DFT results

At the GLLB-SC level, 10H-SiC (space group P3m1, No. 156) shows an effective mass of electrons of 0.48 mₑ. Experimentally, SiC (α, wurtzite, P63mc) has an electron mass of 0.6 m_e. At the PBEsol level, Tl2GeSe3 (space group P-1, No. 2) (-0.75% biaxial strain in the (001) plane) shows an effective mass of electrons of 0.29 mₑ. According to r2SCAN, Mg3Hg2S4Te (space group Imm2) has an effective mass of electrons of 0.17 mₑ. At the HSE12s level, La2SiO5 (space group C2/c) (+3% biaxial strain in the (001) plane, other dimensions held) shows an effective mass of electrons of 0.64 mₑ. According to r2SCAN, NaScTe2 (space group P63/mmc, No. 194) has an effective mass of electrons of 0.63 mₑ. According to HSE06+D3(BJ), α-tetrathiafulvalene (C6H4S4) (space group P21/c) (remark: doubtful) has an effective mass of electrons of 1.30 mₑ. At the TASK level, InAsS (space group C2/m) shows an effective mass of electrons of 0.25 mₑ. According to r2SCAN, ilmenite-type ZnGeO3 (space group R-3) (+4.5% shear strain between [1-100] and [0001]) has an effective mass of electrons of 0.25 mₑ. At the HSE06+D3 level, AgGaSe2 (space group Ibam, No. 72) (remark: doubtful) shows an effective mass of electrons of 0.19 mₑ. According to PBEsol, Mg2Pb3Se3S2 (space group Imm2, No. 44) (-0.75% uniaxial strain along [100]) has an effective mass of electrons of 0.24 mₑ. At the r2SCAN level, ordered Cs0.5Na0.5ZnP (space group P4mm, No. 99) shows an effective mass of electrons of 0.20 mₑ. According to SCAN, CaBi2SiO6 (space group R3, No. 146) has an effective mass of electrons of 0.75 mₑ. At the PBEsol level, Ba3RhC3N3 (space group P63/m, No. 176) (at 4 GPa) shows an effective mass of electrons of 0.71 mₑ. At the rVV10 level, C3H6N8 (space group P-1) (at 0.5 GPa) (remark: doubtful) shows an effective mass of electrons of 4.11 mₑ. At the r2SCAN level, KSeO4 (space group P-1) (+1.5% uniaxial strain along [100]) shows an effective mass of electrons of 1.66 mₑ. According to rVV10, C5BCl2MnO5 (space group Fdd2, No. 43) (at 2 GPa) has an effective mass of electrons of 1.97 mₑ. At the r2SCAN level, YZrNO2 (space group I212121, No. 24) shows an effective mass of electrons of 0.59 mₑ. According to LMBJ, β-tridymite SiO2 (+2.4% shear strain between [1-100] and [0001]) has an effective mass of electrons of 0.59 mₑ. Experiment gives SiO2 (amorphous) an electron mass of 0.5 m_e (film, tunnelling effective mass, thermally grown thin oxide, Fowler-Nordheim tunnelling). According to HSE06, Na4CdAs2 (space group R-3m) (+2.4% biaxial strain in the (0001) plane) has an effective mass of electrons of 0.17 mₑ. At the TASK level, ordered Zr0.5Ti0.5O2 (space group P-421m, No. 113) (-1% uniaxial strain along [001]) (remark: doubtful) shows an effective mass of electrons of 3.34 mₑ. According to HSE06, In2SbAsS6Se2 (space group P1, No. 1) has an effective mass of electrons of 0.44 mₑ. According to r2SCAN, tetragonal SrZrO3 (space group I4/mcm) (at 3 GPa) has an effective mass of electrons of 0.69 mₑ. At the r2SCAN level, Lu3CuSnSe7 (space group P63, No. 173) shows an effective mass of electrons of 0.39 mₑ. According to PBEsol, ordered In0.4Ga0.6As0.4P0.6 (space group Imm2, No. 44) has an effective mass of electrons of 0.05 mₑ. According to r2SCAN, Ac2O3 (space group P-3m1, No. 164) (-3% biaxial strain in the (0001) plane, other dimensions held) has an effective mass of electrons of 0.91 mₑ. At the SG4 level, ordered Cd0.5Mg0.5Se0.5Te0.5 (space group R3m, No. 160) shows an effective mass of electrons of 0.12 mₑ. According to r2SCAN+D3(BJ), ordered AlP0.875As0.125 (space group Fmm2, No. 42) has an effective mass of electrons of 0.32 mₑ. At the HSE06 level, LiLa2AuO2Te2 (space group P-4m2, No. 115) shows an effective mass of electrons of 2.35 mₑ. According to r2SCAN+D3(BJ), TiN2O6F2 (space group P-3m1, No. 164) has an effective mass of electrons of 0.96 mₑ. According to r2SCAN+D3(BJ), Sr2TeCl2 (space group P-3m1, No. 164) has an effective mass of electrons of 0.53 mₑ. At the rVV10 level, ordered SnTe0.25S1.75 (space group P3m1, No. 156) (+3% biaxial strain in the (0001) plane, other dimensions held) shows an effective mass of electrons of 0.10 mₑ. According to HSE06, Pb3STeSe (space group C2/m, No. 12) (-1.2% biaxial strain in the (100) plane) has an effective mass of electrons of 0.15 mₑ.